According to LC-ωPBE-D3(BJ)/SMD//B3LYP-D4, the aqueous cleavage of the Sn-O bond of Sn(CH3)(OH)2-OSn(OH)2CH3 (a cluster model of a tin-oxo resist) by acetic acid (3 further explicit waters, etchant at 1 mol/L, a path on which the metal first binds the new group) (remark: this method missed its lab check; the vibrations don't confirm a saddle; includes the metal's uptake of water; the metal may hold too few waters; forms with a further bridge, which can be much lower, were left out) has a Gibbs energy of the first transition state relative to the separated reactants (Sn-O forms and H transfer, 25 °C) of -9.0 kJ/mol.

At the DLPNO-CCSD(T)/CBS//B3LYP-D4 plus ωB97M-V/SMD solvation level, the splitting of the Si–Si linkage in SiH2F-SiH3 (a molecular model of silicon) by the combined action of HF and H3O⁺ in water (3 extra explicit H2O, [preassociated etchant] = 1 M, associative mechanism) (remark: this method missed its lab check; in ωB97M-V/SMD it lies below a neighboring minimum, so is no barrier from that side) shows a Gibbs energy of the first transition state relative to the separated reactants (Si-F forms and H transfer, 25 °C) of 53.3 kJ/mol.

According to PBE0-D3(BJ)/SMD//B3LYP-D4, the aqueous oxidation of the Si-Si bond of Si(SiH3)2F-SiH3 (a cluster model of silicon) by H2O2 with NH3 (3 further explicit waters, etchant at 1 mol/L, its parts already together, multistep oxidation) (remark: this method missed its lab check; in ωB97M-V/SMD it lies below a neighboring minimum, so is no barrier from that side) has a Gibbs energy of the first transition state relative to the separated reactants (Si-O forms and H transfer, 25 °C) of 27.9 kJ/mol.

At the ωB97M-V/C-PCM//B3LYP-D4 level, the aqueous cleavage of the Si-O bond of SiF3-OSiH3 (a cluster model of SiO2) by HF2⁻ (3 further explicit waters, etchant at 1 mol/L, associative path) (remark: this method missed its lab check) shows a Gibbs energy of the first transition state relative to the separated reactants (Si-F forms and H transfer, 25 °C) of 25.2 kJ/mol.

At the PBE0-D3(BJ)/SMD//B3LYP-D4 level, the aqueous cleavage of the Si-Br bond of Si(SiH3)3-Br (a cluster model of silicon after a halogen's etch) by F⁻ (6 further explicit waters, etchant at 1 mol/L, associative path) (remark: this method missed its lab check; no saddle was found, so a constrained structure stands in for it) shows a Gibbs energy of the first transition state relative to the separated reactants (Si-F forms, 25 °C) of 30.0 kJ/mol and a Gibbs energy of the second transition state relative to the separated reactants (Si-Br breaks, 25 °C) of -23.2 kJ/mol.

According to DLPNO-CCSD(T)/CBS//B3LYP-D4 plus ωB97M-V/SMD solvation, the breaking of the silicon-silicon bond in Si(SiH3)F2-SiH3 (a molecular model of silicon) by the F⁻ ion in water (4 additional explicit H₂O, etchant at 1 mol L⁻¹, associative reaction path) (remark: this method missed its lab check; no saddle was found, so a constrained structure stands in for it) has a Gibbs energy of the first transition state relative to the separated reactants (Si-F forms, 25 °C) of 33.0 kJ/mol and a Gibbs energy of the second transition state relative to the separated reactants (Si-Si breaks, 25 °C) of 53.7 kJ/mol.

At the LC-ωPBE-D3(BJ)/SMD//B3LYP-D4 level, Si–Ge bond scission in aqueous Si(GeH3)3-GeH3, a molecular model of SiGe, by H2O with the aid of H3PO4 (1 M etchant, +3 explicit H2O, direct reaction, no adduct formed) (remark: this method missed its lab check; no saddle was found, so a constrained structure stands in for it) shows a Gibbs energy of the first transition state relative to the separated reactants (Si-O forms, Si-Ge breaks and H transfer, 25 °C) of 154.7 kJ/mol.

At the LC-ωPBE-D3(BJ)/SMD//B3LYP-D4 level, Si cluster model SiH(SiH3)F-H undergoing Si-H oxidation by H2O2 in water (explicit solvation by 3 extra waters, 1 molar etchant, oxidation in more than one elementary step) (remark: this method missed its lab check; in ωB97M-V/SMD it lies below a neighboring minimum, so is no barrier from that side) shows a Gibbs energy of the first transition state relative to the separated reactants (Si-O forms and H transfer, 25 °C) of 32.8 kJ/mol.

According to r²SCAN-D4/SMD//B3LYP-D4, the aqueous cleavage of the Si-Si bond of SiHF-Si on an edge of a ten-atom cage cut from silicon and capped with H, as on a (100) face (a cluster model of silicon) by OH⁻ with N(CH3)4⁺ (3 further explicit waters, etchant at 1 mol/L, its parts already together, associative path) (remark: this method missed its lab check; no saddle was found, so a constrained structure stands in for it) has a Gibbs energy of the first transition state relative to the separated reactants (Si-O forms and H transfer, 25 °C) of 28.2 kJ/mol and a Gibbs energy of the second transition state relative to the separated reactants (Si-Si breaks, 25 °C) of -12.8 kJ/mol.

At the LC-ωPBE-D3(BJ)/SMD//B3LYP-D4 level, the wet-etch step in which HF in water breaks the Zr-O bond of the ZrO2 cluster model ZrF3-OZr(OH)3 (extra explicit waters: 3, etchant: 1 M, path: new group binds to the metal first) (remark: this method missed its lab check; includes the metal's uptake of water; the metal may hold too few waters; forms with a further bridge, which can be much lower, were left out) shows a Gibbs energy of the first transition state relative to the separated reactants (Zr-F forms and H transfer, 25 °C) of -67.0 kJ/mol, a Gibbs energy of the first intermediate relative to the separated reactants (with the bond whole and a new group other than water on the metal, 25 °C) of -133.7 kJ/mol, a Gibbs energy of the second transition state relative to the separated reactants (2 H transfers, 25 °C) of -74.1 kJ/mol, a Gibbs energy of the second intermediate relative to the separated reactants (with the bond whole and a new group other than water on the metal, 25 °C) of -142.9 kJ/mol and a Gibbs energy of the third transition state relative to the separated reactants (Zr-O breaks, 25 °C) of -86.3 kJ/mol.

At the ωB97M-V/C-PCM//B3LYP-D4 level, the cleavage of the Si–O bond by aqueous OH⁻ in the SiF3-OSiH3 cluster model of SiO2 (6 additional explicit H₂O, etchant at 1 mol L⁻¹, associative reaction path) (remark: this method missed its lab check; no saddle was found, so a constrained structure stands in for it) shows a Gibbs energy of the first transition state relative to the separated reactants (Si-O forms and H transfer, 25 °C) of 33.5 kJ/mol.

According to PBE0-D3(BJ)/SMD//B3LYP-D4, aqueous-phase scission of the Si-N linkage of the cluster SiF3-N(SiH3)2 (model for Si3N4) by AcOH (3 additional explicit H₂O, etchant at 1 mol L⁻¹, associative reaction path) (remark: this method missed its lab check; no saddle was found, so a constrained structure stands in for it) has a Gibbs energy of the first transition state relative to the separated reactants (Si-O forms, 25 °C) of 35.3 kJ/mol.

At the DLPNO-CCSD(T)/CBS//B3LYP-D4 plus ωB97M-V/SMD solvation level, the aqueous-phase Si-H cleavage reaction between HF and the SiH(SiH3)F-H cluster representing silicon (3 additional explicit H₂O, etchant at 1 mol L⁻¹, associative reaction path) (remark: this method missed its lab check; in ωB97M-V/SMD it lies below a neighboring minimum, so is no barrier from that side) shows a Gibbs energy of the first transition state relative to the separated reactants (Si-F forms and H transfer, 25 °C) of 37.4 kJ/mol.

At the r²SCAN-D4/SMD//B3LYP-D4 level, Ge-Ge scission by NH2O⁻(aq) (Ge model cluster: GeH2(OH)-GeH3) (3 additional explicit H₂O, etchant at 1 mol L⁻¹, associative reaction path) (remark: this method missed its lab check; no saddle was found, so a constrained structure stands in for it) shows a Gibbs energy of the first transition state relative to the separated reactants (Ge-O forms, 25 °C) of 27.3 kJ/mol.

At the ωB97M-V/SMD//B3LYP-D4 level, H3PO4-assisted hydrolysis of the Si–N bond in the silicon nitride cluster model Si(NH2)3-NH2 in aqueous solution (3 additional explicit H₂O, etchant at 1 mol L⁻¹, associative reaction path) (remark: this method missed its lab check) shows a Gibbs energy of the first transition state relative to the separated reactants (Si-O forms, 25 °C) of 3.0 kJ/mol, a Gibbs energy of the first intermediate relative to the separated reactants (adduct, 25 °C) of -11.7 kJ/mol, a Gibbs energy of the second intermediate relative to the separated reactants (adduct, 25 °C) of -72.6 kJ/mol and a Gibbs energy of the third transition state relative to the separated reactants (H transfer, 25 °C) of -61.0 kJ/mol.

At the r²SCAN-D4/SMD//B3LYP-D4 level, the aqueous cleavage of the Si-N bond of Si(OH)3-N(CH3)SiH3 (a cluster model of SiCN) by water (3 further explicit waters, in pure water, associative path) (remark: this method missed its lab check; in ωB97M-V/SMD it lies below a neighboring minimum, so is no barrier from that side) shows a Gibbs energy of the first transition state relative to the separated reactants (Si-O forms, 25 °C) of 68.0 kJ/mol.

At the LC-ωPBE-D3(BJ)/SMD//B3LYP-D4 level, aqueous Ge–Ge bond scission in the Ge model cluster Ge(GeH3)(OH)F–GeH3 by HF (3 additional explicit H₂O, etchant at 1 mol L⁻¹, associative reaction path) (remark: this method missed its lab check; in ωB97M-V/SMD it lies below a neighboring minimum, so is no barrier from that side) shows a Gibbs energy of the first transition state relative to the separated reactants (Ge-F forms and H transfer, 25 °C) of 30.4 kJ/mol and a Gibbs energy of the third transition state relative to the separated reactants (H transfer, 25 °C) of 137.1 kJ/mol.

According to ωB97M-V/SMD//B3LYP-D4, the aqueous cleavage of the Si-Si bond of SiH-Si at a corner of a ten-atom cage cut from silicon and capped with H, as on a (111) face (a cluster model of silicon) by F⁻ with NH4⁺ (3 extra explicit H2O, [preassociated etchant] = 1 M, direct route, no adduct) (remark: this method missed its lab check; no saddle was found, so a constrained structure stands in for it) has a Gibbs energy of the first transition state relative to the separated reactants (Si-F forms and Si-Si breaks, 25 °C) of 110.2 kJ/mol.

At the LC-ωPBE-D3(BJ)/SMD//B3LYP-D4 level, the aqueous cleavage of the Al-O bond of Al(OH)F(H2O)-OAl(OH)2(H2O) (a cluster model of Al2O3) by HF (3 further explicit waters, etchant at 1 mol/L, a path on which the metal first binds the new group) (remark: this method missed its lab check; includes the metal's uptake of water; the metal may hold too few waters; forms with a further bridge, which can be much lower, were left out) shows a Gibbs energy of the first transition state relative to the separated reactants (Al-F forms, 25 °C) of -5.4 kJ/mol.

At the PBE0-D3(BJ)/SMD//B3LYP-D4 level, the cleavage of the Ge–Si bond by aqueous OH⁻ in the GeH2(SiH3)-SiH3 cluster model of SiGe (1 M etchant, +4 explicit H2O, direct reaction, no adduct formed) (remark: this method missed its lab check; no saddle was found, so a constrained structure stands in for it) shows a Gibbs energy of the first transition state relative to the separated reactants (Ge-O forms, Ge-Si breaks and H transfer, 25 °C) of 122.9 kJ/mol.

At the LC-ωPBE-D3(BJ)/SMD//B3LYP-D4 level, the aqueous cleavage of the Si-H bond of SiH(SiH3)F-H (a cluster model of silicon) by F⁻ (3 further explicit waters, etchant at 1 mol/L, associative path) (remark: this method missed its lab check; no saddle was found, so a constrained structure stands in for it) shows a Gibbs energy of the first transition state relative to the separated reactants (Si-F forms, 25 °C) of 31.1 kJ/mol.

At the LC-ωPBE-D3(BJ)/SMD//B3LYP-D4 level, the Si(SiH3)F2-H cluster (silicon model) with its Si-H bond oxidized by peracetic acid and HF in aqueous solution (stepwise oxidation by 1 molar preassociated etchant with 3 added explicit waters) (remark: this method missed its lab check; in ωB97M-V/SMD it lies below a neighboring minimum, so is no barrier from that side) shows a Gibbs energy of the first transition state relative to the separated reactants (Si-O forms and 3 H transfers, 25 °C) of 33.0 kJ/mol.

At the ωB97M-V/C-PCM//B3LYP-D4 level, Si-O bond breaking by H3PO4(aq) plus H3O⁺(aq) in SiO2 modeled as a SiF3-OSi(OH)3 cluster (3 extra explicit H2O, [preassociated etchant] = 1 M, associative mechanism) (remark: this method missed its lab check; in ωB97M-V/SMD it lies below a neighboring minimum, so is no barrier from that side) shows a Gibbs energy of the first transition state relative to the separated reactants (Si-O forms and H transfer, 25 °C) of 38.2 kJ/mol.

According to PBE0-D3(BJ)/SMD//B3LYP-D4, the aqueous cleavage of the Si-O bond of Si(OH)3-OH by water (helped by NH4⁺) (3 additional explicit H₂O, etchant at 1 mol L⁻¹, associative reaction path) (remark: this method missed its lab check; in ωB97M-V/SMD it lies below a neighboring minimum, so is no barrier from that side) has a Gibbs energy of the first transition state relative to the separated reactants (Si-O forms and H transfer, 25 °C) of 83.5 kJ/mol and a Gibbs energy of the second transition state relative to the separated reactants (Si-O breaks and H transfer, 25 °C) of 80.2 kJ/mol.

At the ωB97M-V/SMD//B3LYP-D4 level, the cleavage of the Si-O bond in the HSQ model cluster SiH2(OSiH3)-OSiH3 by aqueous F⁻ (3 additional explicit H₂O, etchant at 1 mol L⁻¹, associative reaction path) (remark: this method missed its lab check; no saddle was found, so a constrained structure stands in for it) shows a Gibbs energy of the first transition state relative to the separated reactants (Si-F forms, 25 °C) of 49.3 kJ/mol and a Gibbs energy of the second transition state relative to the separated reactants (Si-O breaks, 25 °C) of 68.0 kJ/mol.

According to LC-ωPBE-D3(BJ)/SMD//B3LYP-D4, the aqueous SiF3-OSiH3 + F⁻ reaction (Si–O cleavage, SiO2 cluster model) (2 additional explicit H₂O, etchant at 1 mol L⁻¹, associative reaction path) (remark: this method missed its lab check; no saddle was found, so a constrained structure stands in for it) has a Gibbs energy of the first transition state relative to the separated reactants (Si-F forms, 25 °C) of 29.5 kJ/mol.

According to DLPNO-CCSD(T)/CBS//B3LYP-D4 plus ωB97M-V/SMD solvation, acid hydrolysis of the Si–O bond in the low-k organosilicate cluster model Si(CH3)F2-OSiH3 by aqueous H3O⁺ (3 additional explicit H₂O, etchant at 1 mol L⁻¹, associative reaction path) (remark: this method missed its lab check; in ωB97M-V/SMD it lies below a neighboring minimum, so is no barrier from that side; probably too high, as the hydronium must stay beside the bond) has a Gibbs energy of the first transition state relative to the separated reactants (Si-O forms, 25 °C) of 88.0 kJ/mol and a Gibbs energy of the third transition state relative to the separated reactants (Si-O breaks and H transfer, 25 °C) of 92.4 kJ/mol.

According to PBE0-D3(BJ)/SMD//B3LYP-D4, the wet-etch step in which H3PO4 in water breaks the W-O bond of the WO3 cluster model WO2(OH)-OWO2OH (extra explicit waters: 4, etchant: 1 M, path: new group binds to the metal first) (remark: this method missed its lab check; the vibrations don't confirm a saddle; includes the metal's uptake of water; the metal may hold too few waters; forms with a further bridge, which can be much lower, were left out) has a Gibbs energy of the first transition state relative to the separated reactants (W-O forms, 25 °C) of -4.3 kJ/mol.

At the PBE0-D3(BJ)/SMD//B3LYP-D4 level, the aqueous cleavage of the Si-O bond of Si(C(CH3)3)(OH)2-OSiH3 (a cluster model of a low-k film or a silane's monolayer) by water (+3 explicit H2O, pure H2O, associative) (remark: this method missed its lab check; in ωB97M-V/SMD it lies below a neighboring minimum, so is no barrier from that side) shows a Gibbs energy of the first transition state relative to the separated reactants (Si-O forms and 2 H transfers, 25 °C) of 109.2 kJ/mol and a Gibbs energy of the second transition state relative to the separated reactants (Si-O breaks and H transfer, 25 °C) of 112.5 kJ/mol.

At the r²SCAN-D4/SMD//B3LYP-D4 level, the aqueous cleavage of the Si-Si bond of SiH2F-SiH3 (a cluster model of silicon) by acid hydrolysis with H3O⁺ (3 further explicit waters, etchant at 1 mol/L, associative path) (remark: this method missed its lab check; no saddle was found, so a constrained structure stands in for it; probably too high, as the hydronium must stay beside the bond) shows a Gibbs energy of the first transition state relative to the separated reactants (Si-O forms, 25 °C) of 54.6 kJ/mol.

According to ωB97M-V/C-PCM//B3LYP-D4, the aqueous oxidation of the Si-Si bond of SiF3-SiH3 (a cluster model of silicon) by ClO⁻ (3 further explicit waters, etchant at 1 mol/L, multistep oxidation) (remark: this method missed its lab check; no saddle was found, so a constrained structure stands in for it) has a Gibbs energy of the first transition state relative to the separated reactants (Si-O forms and H transfer, 25 °C) of 34.3 kJ/mol.

According to r²SCAN-D4/SMD//B3LYP-D4, the edge-site SiH(OH)-Si bond of a Si10 cluster model of H-terminated Si(100), oxidized in water by a H2O2 + HCl mixture (stepwise oxidation by 1 molar preassociated etchant with 3 added explicit waters) (remark: this method missed its lab check; in ωB97M-V/SMD it lies below a neighboring minimum, so is no barrier from that side) has a Gibbs energy of the first transition state relative to the separated reactants (Si-O forms and H transfer, 25 °C) of 47.4 kJ/mol.